Simulation summary

Sc5SiTe5 (C2/m) by r²SCAN -> formation energy -1.30 eV per atom
SmMn2O5 (Pbam) by r²SCAN -> shear modulus 88 GPa, Young's modulus 228 GPa
ScGaO3 (Pnma) by DD-r2SCANH with spin-orbit coupling -> theoretical band gap 7.21 eV
GaAs, (110)-oriented surface by r2SCAN+rVV10 -> ionization potential 5.16 eV [measured: ionisation energy = 5.49 eV ((110) face, photothreshold)]